Simulation summary

Within r2SCAN+rVV10, K2Au2NpTe4 in C2/m is found to have a formation enthalpy of -0.87 eV atom⁻¹.

ScTiSb (scandium titanium antimonide) in P4/nmm was studied in r2SCAN, where its formation enthalpy equals -0.81 eV atom⁻¹.

NiCo2Te4 in C2/m was studied in r2SCAN, where its formation enthalpy equals -0.12 eV atom⁻¹.

Within r2SCAN, Ti3ZnGa4 in Pmna is found to have a formation enthalpy of -0.41 eV atom⁻¹.

Tl₂TcCl₄F₂ in C2/m was studied in r2SCAN+rVV10, where its formation enthalpy equals -1.58 eV atom⁻¹.

Within r2SCAN+U, Cu₃O₂F₂ in P2₁/c is found to have a formation enthalpy of -1.24 eV atom⁻¹.

Within r2SCAN, intermetallic Sr₆ZnIn₃ in P2₁/m is found to have a formation enthalpy of -0.37 eV atom⁻¹.

Within r2SCAN+rVV10, Tl₅PSe₄Br₂ in Amm2 is found to have a formation enthalpy of -0.54 eV atom⁻¹.